DFT results

* one Se atom on free-standing monolayer h-BN with a tetravacancy centred on a missing N (the N and its three neighbours) whose 6 edge atoms are O, in its as-landed position: r²SCAN+rVV10 perpendicular distance to the sheet mid-plane 2.38 Å, partial charge on Se (Bader) 0.01 e, site-projected magnetic moment of Se inside its PAW sphere 1.12 μ_B, shortest guest–sheet Se–O distance 3.31 Å, shortest guest–sheet Se–B distance 3.51 Å, max. atomic displacement (sheet) 0.13 Å
* isolated C atom on free-standing pristine single-layer 1H-MoS2, at the saddle point for passage through the sheet: r²SCAN+rVV10 (remark: bonds of the sheet break open) perpendicular distance to the sheet mid-plane 1.56 Å, partial charge on C (Bader) -0.82 e, site-projected magnetic moment of C inside its PAW sphere 0.24 μ_B, shortest guest–sheet C–S distance 1.65 Å, shortest guest–sheet C–Mo distance 2.06 Å, max. atomic displacement (sheet) 0.66 Å
* one Ca atom on a free-standing trigonal-prismatic (1H) MoSe2 monolayer with two adjacent Se top-bottom pairs missing, at its final position after adsorption: r²SCAN+rVV10 (remark: this method missed its lab check) perpendicular distance from the mid-plane of the sheet 2.69 Å
* one Mn atom on a free-standing trigonal-prismatic (1H) MoSe2 monolayer with two adjacent Se top-bottom pairs missing, at its final position after adsorption: r²SCAN+rVV10 (remark: this method missed its lab check) perpendicular distance from the mid-plane of the sheet 1.63 Å
* Pb adatom on a free-standing 1T-TiS2 monolayer with a nearest-neighbour S divacancy across the layer, one vacancy in the top and one in the bottom face, at its final position after adsorption: r²SCAN+rVV10 (remark: this method missed its lab check) perpendicular distance from the mid-plane of the sheet 2.48 Å
* one Se atom on free-standing monolayer 1H-WS2 with two S vacancies, one in each face and as close as they can be, in its as-landed position: r²SCAN+rVV10 perpendicular distance to the sheet mid-plane 1.84 Å, partial charge on Se (Bader) -0.50 e, site-projected magnetic moment of Se inside its PAW sphere 0.00 μ_B, shortest guest–sheet Se–W distance 2.51 Å, max. atomic displacement (sheet) 0.17 Å, magnetic moment from the integrated net spin density 0.00 μ_B
* one Sr atom on free-standing monolayer 1H-MoSe2 with a vacancy of one Mo and all its six Se neighbours, where it lands: r²SCAN+rVV10 (remark: this method missed its lab check) perpendicular distance from the mid-plane of the sheet 1.85 Å